Simulation summary

Compound  Space group  System  Functional  Result
WMoIrAg  Pmm2  neutral W-on-Ag antisite (next to 4 Ag, 6 Mo and 2 W), 32-atom cell  HISS  density of electronic states g(E) within roughly 0.4 eV on either side of the Fermi level 0.535 states/eV per atom
PdTe2  P-3m1  Cl substituting for Te, 1 in 36  vdW-DF3-opt1  density of electronic states g(E) within roughly 0.4 eV on either side of the Fermi level 0.501 states/eV per atom
Ag5Bi2O6  No. 162  Mn_Ag defect (3-fold site), 1 of 15 replaced  HSE06  density of electronic states g(E) within roughly 0.4 eV on either side of the Fermi level 0.002 states/eV per atom; net μ_spin per cell 3 μ_B; maximum site-projected spin moment 2.485 μ_B
ScOsGe  No. 189  Si_Ge defect (next to 6 Os and 3 Sc), 1 of 9 replaced  PBEsol  density of electronic states g(E) within roughly 0.4 eV on either side of the Fermi level 0.284 states/eV per atom
(11-20)-oriented Sc2SeS surface  No. 194  7.3 Å thin film  PBEsol  density of electronic states g(E) within roughly 0.4 eV on either side of the Fermi level 0.706 states/eV per atom
Mg3LaAl8  P3  -  r²SCAN  density of electronic states g(E) within roughly 0.4 eV on either side of the Fermi level 0.393 states/eV per atom
La2AgZn4Ge3  P-4m2  neutral Zn vacancy (site 1 of 3), 30-atom cell  optB88-vdW  density of electronic states g(E) within roughly 0.4 eV on either side of the Fermi level 0.347 states/eV per atom
Ca2ZnGa6  No. 12  neutral Ga_i defect, 36-atom host supercell  SG4  density of electronic states g(E) within roughly 0.4 eV on either side of the Fermi level 0.321 states/eV per atom
Ta4Nb4AsP7  No. 8  neutral Ta_Nb defect (site 3 of 4), 32-atom host supercell  r2SCAN+SOC  density of electronic states g(E) within roughly 0.4 eV on either side of the Fermi level 0.181 states/eV per atom
Ca2Zn2Bi3  P-1  Pb substituting for Bi (next to 1 Bi, 6 Ca and 1 Zn), 1 in 12  LDA  density of electronic states g(E) within roughly 0.4 eV on either side of the Fermi level 0.193 states/eV per atom
La2Pt3AgSi4  P-4m2  Ge substituting for Si (site 1 of 3), 12.5% Ge  r2SCAN+SOC  density of electronic states g(E) within roughly 0.4 eV on either side of the Fermi level 0.403 states/eV per atom
CoNi2Sb  No. 123  neutral V_Co defect, 32-atom host supercell  r²SCAN  density of electronic states g(E) within roughly 0.4 eV on either side of the Fermi level 0.831 states/eV per atom